DFT results

DFT-r2SCAN gives 151Eu Mössbauer spectroscopy of EuNiAl9 (P63/mmc, #194) a δ(Eu) relative to EuF3 of -9.3 mm/s, a Eu Mössbauer quadrupole coupling constant e²qQ of -5.61 mm/s, an electric field gradient Vzz at Eu of -4.47 ×10²¹ V/m² and an EFG asymmetry parameter η at the Eu site of 0.00.
DFT-r2SCAN predicts that 151Eu Mössbauer spectroscopy of CaEuFeNbO6 (F-43m, #216) has a δ(Eu) relative to EuF3 of -11.5 mm/s and a Eu Mössbauer quadrupole coupling constant e²qQ of 0.00 mm/s.